Calculated properties

Compound	Space group	Case	Functional	Result
Mn2ZnAs2	P4_2/nmc, no. 137	-	HSE06	theoretical smallest direct gap 1.50 eV
Ni3Mo8N12	P-31m, no. 162	double counting: fixed, bands: pbesol, kelvin: 600	PBEsol+DMFT at 600 K with a fixed double counting, paramagnetic	paramagnetic DMFT band gap 0.0 eV; DFT+DMFT mass enhancement factor 2.10; DMFT Sommerfeld coefficient per mole of formula units 13.5 mJ/(mol K²); largest long-lived local moment along one axis in paramagnetic DMFT 0.66 μB; largest equal-time local moment ⟨m_z²⟩^(1/2) from dynamical mean-field theory (DMFT) 1.69 μB
Al6WO12	P-1	(01-1) surface	r²SCAN	VBM depth below vacuum 6.1 eV
Co7TaO12	R3	-	r2SCAN+U	ρ_calc 6.60 g cm⁻³
Al2(CO3)2(O2)	Pbam, no. 55	-	r2SCAN+rVV10	magnetization M 0.0 Bohr magnetons per atom
LiAl5S8	F-43m	-	derived from r2SCAN and from the RPA on formation and cohesion (on r2SCAN's orbitals)	RPA formation energy minus that of the density functional -0.10 eV/atom
Ba3NF3	P2_1/m, no. 11	-	HSE06	theoretical smallest direct gap 2.62 eV
CaFe2ScN3	Cm	-	r²SCAN	V/N 13 Å^3/atom